Simulation summary

PBEsol run on Cu2ZnCdGa2S6 (P1) finished: volume = 19.4 Å³ per atom
PBEsol run on Pb2CdHgSe4 (I-42m) finished: formation energy = -0.29 eV per atom
r2SCAN run on Mo5Ru2 (C2/m) finished: density of states within about 0.2 eV of the Fermi level = 0.850 states/eV per atom
r2SCAN run on Sr4Sn3O10 (I4/mmm), (100) plane strained biaxially by +2.4% finished: hole mass (harmonic mean over directions) = 1.345 m_e, energy relative to the unstrained cell = 14.48 meV/atom, mean in-plane stress, positive in tension = 6.832 GPa
BEEF-vdW run on Ni3Sn4 (C2/m), +4.5% shear, axes [001] and [010] finished: calculated band gap = 0.00 eV [lab value: unstrained Ni3Sn4 (C2/m): band gap = 0 eV (metallic, no gap)]
GFN1-xTB (tight binding) run on In4AlP4Sb (Imm2), pressurized to 1 GPa finished: volume = 26.1 Å³ per atom
rev-vdW-DF2 run on SnGeSTe (Pm), [010] axis strained uniaxially by +3% finished: volume = 26.6 Å³ per atom
HSE06 run on NaLiHgTe2 (I-4m2) finished: calculated band gap = 1.03 eV